Within r²SCAN, Ta on Zr's site next to interstitial H in monoclinic ZrO2 in P21/c (charge 0) (remark: such values missed their lab check) is found to have an initial-state ΔEB(O 1s), defective minus perfect crystal, for a single atom 1.9 Å from the defect centre (lower signed value of 2 site types there) of 0.09 eV, an initial-state ΔEB(O 1s) w.r.t. perfect crystal (one atom at r = 1.9 Å from defect center, higher-valued of 2 site types at this r) of 0.25 eV, an O 1s EB(defective) − EB(pristine) in the initial-state picture for an atom 2.0 Å from the defect centre of 0.40 eV, an O 1s EB(defective) − EB(pristine) in the initial-state picture for an atom 2.1 Å from the defect centre of 0.01 eV, an O 1s EB(defective) − EB(pristine) in the initial-state picture for an atom 2.8 Å from the defect centre of 0.06 eV and an O 1s EB(defective) − EB(pristine) in the initial-state picture for an atom 2.9 Å from the defect centre of 0.00 eV.
A pair made of an O monovacancy and Sr substituting for La in hexagonal lanthanum(III) oxide (net charge -1, on the oxygen lattice site with 6 O–La bonds of 2.73 Å) was studied in r²SCAN (remark: such values missed their lab check), where its initial-state O 1s core-level binding-energy shift relative to the perfect crystal, averaged over 2 atoms 4.2 Å from the defect center equals -0.09 eV.
Hf on Al's site next to La on Al's site in α-Al2O3 in R-3c (charge +1) was studied in r²SCAN (remark: such values missed their lab check), where its initial-state O 1s core-level binding-energy shift relative to the perfect crystal, averaged over 3 atoms 1.6 Å from the defect center equals 0.37 eV, its initial-state O 1s core-level binding-energy shift relative to the perfect crystal, averaged over 3 atoms 2.8 Å from the defect center equals -0.02 eV, its initial-state O 1s core-level binding-energy shift relative to the perfect crystal, averaged over 3 atoms 3.1 Å from the defect center equals 0.68 eV, its initial-state O 1s core-level binding-energy shift relative to the perfect crystal, averaged over 3 atoms 4.2 Å from the defect center equals 0.63 eV and its initial-state O 1s core-level binding-energy shift relative to the perfect crystal, averaged over 2 atoms 5.7 Å from the defect center equals 0.48 eV.
A pair made of an O monovacancy and N substituting for O in rhombohedral lanthanum aluminum oxide in R-3c, #167 (q = +1) was studied in r²SCAN (remark: such values missed their lab check), where its O 1s EB(defective) − EB(pristine) in the initial-state picture for an atom 3.3 Å from the defect centre equals 0.38 eV, its O 1s EB(defective) − EB(pristine) in the initial-state picture for an atom 3.5 Å from the defect centre equals 0.42 eV, its O 1s EB(defective) − EB(pristine) in the initial-state picture for an atom 3.8 Å from the defect centre equals 0.35 eV and its O 1s EB(defective) − EB(pristine) in the initial-state picture for an atom 4.9 Å from the defect centre equals 0.46 eV.
F on O's site next to Y on Zr's site in HfZrO4 in Pc (polar orthorhombic phase, Hf and Zr in alternate (001) planes, charge -2, on the O site with 2 Zr at 2.04 to 2.16 Å and 1 Hf at 2.13 Å) was studied in r²SCAN (remark: such values missed their lab check), where its initial-state O 1s core-level binding-energy shift relative to the perfect crystal, averaged over 2 atoms 2.3 Å from the defect center equals -0.43 eV, its initial-state ΔEB(O 1s) w.r.t. perfect crystal (avg. of 2 atoms at r = 2.8 Å from defect center, lower-valued of 2 site types at this r) equals -0.51 eV, its initial-state ΔEB(O 1s) w.r.t. perfect crystal (one atom at r = 2.8 Å from defect center, higher-valued of 2 site types at this r) equals -0.45 eV, its initial-state ΔEB(O 1s), defective minus perfect crystal, for a single atom 3.0 Å from the defect centre (lower signed value of 2 site types there) equals -0.40 eV, its initial-state ΔEB(O 1s) w.r.t. perfect crystal (one atom at r = 3.0 Å from defect center, higher-valued of 2 site types at this r) equals -0.24 eV and its O 1s EB(defective) − EB(pristine) in the initial-state picture for an atom 3.3 Å from the defect centre equals -0.22 eV.
A pair made of Zr substituting for Y and Ca substituting for Y in cubic yttrium(III) oxide in Ia-3, #206 (charge state 0, on the Y site with 6 O neighbors at 2.28 Å and the Y site with 6 O neighbors at 2.25–2.33 Å) was studied in r²SCAN (remark: such values missed their lab check), where its initial-state ΔEB(O 1s), defective minus perfect crystal, for a single atom 1.4 Å from the defect centre (lower signed value of 2 site types there) equals 0.07 eV, its initial-state ΔEB(O 1s) w.r.t. perfect crystal (one atom at r = 1.4 Å from defect center, higher-valued of 2 site types at this r) equals 0.23 eV, its O 1s EB(defective) − EB(pristine) in the initial-state picture for an atom 2.8 Å from the defect centre equals -0.29 eV, its initial-state ΔEB(O 1s), defective minus perfect crystal, for a single atom 2.9 Å from the defect centre (lower signed value of 2 site types there) equals 0.24 eV, its initial-state ΔEB(O 1s) w.r.t. perfect crystal (one atom at r = 2.9 Å from defect center, higher-valued of 2 site types at this r) equals 0.35 eV and its O 1s EB(defective) − EB(pristine) in the initial-state picture for an atom 3.1 Å from the defect centre equals -0.30 eV.
A pair made of H in an interstitial position and Ga substituting for Ge in rutile germanium oxide in P42/mnm, #136 (q = 0) was studied in r²SCAN (remark: such values missed their lab check), where its O 1s EB(defective) − EB(pristine) in the initial-state picture for an atom 1.1 Å from the defect centre equals 1.36 eV, its O 1s EB(defective) − EB(pristine) in the initial-state picture for an atom 1.7 Å from the defect centre equals -0.34 eV, its O 1s EB(defective) − EB(pristine) in the initial-state picture for an atom 2.1 Å from the defect centre equals -0.27 eV, its O 1s EB(defective) − EB(pristine) in the initial-state picture for an atom 2.3 Å from the defect centre equals -0.53 eV, its Ge 2p EB(defective) − EB(pristine) in the initial-state picture for an atom 2.4 Å from the defect centre equals 0.16 eV and its O 1s EB(defective) − EB(pristine) in the initial-state picture for an atom 2.6 Å from the defect centre equals 0.04 eV.
Within r²SCAN, a pair made of Ca substituting for Hf and Al substituting for Hf in baddeleyite-type hafnium dioxide (q = -3) (remark: such values missed their lab check) is found to have an O 1s EB(defective) − EB(pristine) in the initial-state picture for an atom 4.3 Å from the defect centre of -0.97 eV.